Calculated properties

HSE06 predicts that a regular Si–Si bond with a single additional F atom, near the SiO<sub>2</sub>/unstrained Si<sub>0.5</sub>Ge<sub>0.5</sub>(001) interface (0.7 Å into the Si0.5Ge0.5 from interface 2) (remark: one site in one model; shallow levels aren't counted; the passivant doesn't stay bonded at the defect) has a stable charge state q at E<sub>F</sub> = E<sub>V</sub> (Si<sub>0.5</sub>Ge<sub>0.5</sub>) of 1 e and a q(E<sub>F</sub> = E<sub>CBM</sub>), Si<sub>0.5</sub>Ge<sub>0.5</sub> of -1 e.